Q: What does r²SCAN give for the ZnAl<sub>2</sub>SiN<sub>4</sub>(230) surface (space group Pmn2<sub>1</sub>)?
A: The E<sub>surf</sub> is 2.23 J m⁻².

Task: estimate the r²SCAN result for ZnSiO<sub>3</sub> ilmenite.
Answer: shear modulus 77 GPa and modulus of elasticity in tension 206 GPa

Task: estimate the r²SCAN result for the (100) surface of GaAl4N5 (space group I-4m2).
Answer: ionization potential 5.68 eV

Task: estimate the r²SCAN result for Pt<sub>2</sub>AlO<sub>6</sub> (space group P4<sub>2</sub>/mnm).
Answer: E<sub>form</sub> -1.36 eV/atom